Computed values

Compound & Space group & System & Functional & Remark & CBM effective mass [m0] \\
\hline
Al4PAs3 & Pmm2 & biaxially strained by +1% in the (001) plane & r2SCAN+D3(BJ) & doubtful & 0.33 \\